First-principles data

Crystal & Case & Method & Remark & Result \\
\hline
Al(CH3)2Cl(ads) → Al(CH3)Cl(ads) + CH3(ads) on the Al-terminated (100) surface of RuAl at a CH3 precoverage of 6.5 nm⁻² & lateral cell area: 1.07 nm² & rev-vdW-DF2 & this method missed its lab check on clean surfaces' barriers; an adsorbed state may be short-lived; the saddle has no imaginary mode on a rigid slab; the layer rearranges into a higher form than its reference, and a lower one may exist & barrier height from the adsorbed reactant to the transition state 1.36 eV \\
reaction Mo((CH3)3CN)2(N(CH3)2)2* → Mo(CH3C(CH2)(CH3)N)((CH3)3CN)(N(CH3)2)2* + H* on Si-terminated tetragonal MoSi2(112) precovered with 1.8 (CH3)3CN per nm² & lateral cell area: 1.65 nm² & r²SCAN+rVV10//rev-vdW-DF2 & the same calculation in rev-vdW-DF2 missed its lab check on clean surfaces' barriers; the surface itself rearranges & barrier height from the adsorbed reactant to the transition state 2.13 eV; TS energy vs. gas-phase reactant -0.03 eV \\
reaction IrCp(CO)2* → Ir(CO)2* + (Cp)* on Ir(100) & - & r²SCAN+rVV10//rev-vdW-DF2 & the same calculation in rev-vdW-DF2 missed its lab check; an adsorbate's ring lies on the surface, and has nearly left its metal; it probably has a faster way to split & barrier height from the adsorbed reactant to the transition state 0.76 eV \\
the reaction SiH3N(CH3)2* → SiH2N(CH3)2* + H* on Si-terminated MnP-type RhSi(011) (axes b < a < c) precovered with 10.1 F per nm² & 1.58 nm² cell & optB88-vdW//rev-vdW-DF2 & the same calculation in rev-vdW-DF2 missed its lab check on clean surfaces' barriers; the surface itself rearranges; the layer rearranges into a lower form than its reference; it may split as it lands; the layer has a lower arrangement that the search missed; counts from the reactant's rearranged layer; may include a further rebuilding of the surface & barrier height from the adsorbed reactant to the transition state 0.20 eV \\